Calculated properties

Compound, Space group, System, Functional, "Distance from the S atom to its nearest neighbour, O (charge +2) [Å]", Displacement of the S atom from the lattice site (charge +2) [Å], "Distance from the S atom to its nearest neighbour, Zn (charge 0) [Å]", Displacement of the S atom from the lattice site (charge 0) [Å]
MgZnO2, Pmc21, "S on O's site, an ordered alloy, on the 2a site with 2 Mg + 2 Zn neighbours at a mean 1.98 Å", HSE06, 1.71, 0.46, 2.25, 0.03